{"compound": "amorphous SiO2 surface at a coverage of 4.1 Si-CH3 groups per nm²", "system": "F atom (bonded to C of the surface) of reacted ClF3 (split into ClF (with no bond to the surface), CH3F (with CH3 from the slab, with no bond to the surface) and F (on Si)), coverage 0.69 per nm²", "method": "r2SCAN+rVV10", "remark": "one small patch, and a learned potential made the glass; other products may be lower", "bond length F-C (to the surface) [Å]": 1.39, "height above the adsorbate-free surface's top heavy atom [Å]": -1.5}
{"compound": "amorphous Al2O3 surface with OH at an areal density of 7.2 nm⁻²", "system": "F atom (bonded to C, and to Al of the surface) of intact adsorbed CH3F, coverage 0.90 per nm²", "method": "r2SCAN+rVV10", "remark": "one small patch, and a learned potential made the glass; the surface is metastable, as it has a lower form", "bond length F-C [Å]": 1.44, "bond length F-Al (to the surface) [Å]": 2.04, "height above the adsorbate-free surface's top heavy atom [Å]": -0.1}
{"compound": "4H-SiC", "space_group": "#186", "system": "F_i defect, 4H polytype, charge +1, Cs symmetry", "method": "HSE06 at r2SCAN's lattice", "bond length F-C (at the defect) [Å]": 1.463}
{"compound": "bare (-111) surface of monoclinic ZrO2", "system": "F atom (in C5HF6O2; bonded to C; one of 6 alike) of reacted hexafluoroacetylacetone (enol) (split into C5HF6O2 (on Zr) and H (on O)), coverage 0.75 per nm²", "method": "r2SCAN+rVV10", "remark": "other products may be lower", "bond length F-C [Å]": 1.36, "height above the adsorbate-free surface's top heavy atom [Å]": 2.1}